Computed values

- InRh₄NbMg₂ [No. 123]: HSE06 DOS within ~0.4 eV of E_F 0.222 states/eV per atom
- Zr₄N₅, (100) film, ≈11 Å thick, N → O substitution at the outermost N sites: SOGGA DOS within ~0.2 eV of E_F 0.216 states/eV per atom
- FeGe₁₁N₁₂O₆ [No. 1]: HSE06 a 7.544 Å, b lattice parameter 7.562 Å, lattice parameter c 7.774 Å
- Au₃Ca₄Sb [No. 139], V(Sb)[0] defect, simulation box of 32 atoms: mBEEF DOS within ~0.4 eV of E_F 0.479 states/eV per atom
- Lu2Sc4Zn5Si [C2/m]: vdW-DF-cx (remark: doubtful: it includes the strain energy of another functional's geometry) mixing energy relative to Sc₆Zn₅Si and Lu₆Zn₅Si in the Cmmm structure 3.019 meV atom⁻¹
- La5InTe4 [I4/m], neutral Te vacancy, 30-atom cell: r2SCAN mean outward relaxation of the nearest neighbours around the defect -0.030 Å, max. displacement of host atoms 0.051 Å
- Rb2AgCl7 [C2/m]: HSE06 calculated direct gap E_g,dir 1.879 eV
- TiZr₄C₄N [No. 44]: r2SCAN atomic volume 12.4 Å³ per atom
- Sc5Pd4Zn [P4/mmm]: PBEsol DOS within ~0.4 eV of E_F 0.756 states/eV per atom
- B2 AlPd, Sn(Pd) defect, 1 in every 16 substituted: r²SCAN-L DOS within ~0.4 eV of E_F 0.289 states/eV per atom
- (001)-oriented ZnRh₂La₂ surface [No. 15], thickness t = 11.5 Å: PBEsol E_vac − E_F 3.57 eV
- (101)-oriented Al₈Si surface [No. 139], thickness t = 10.8 Å: r2SCAN E_surf 1.06 J m⁻²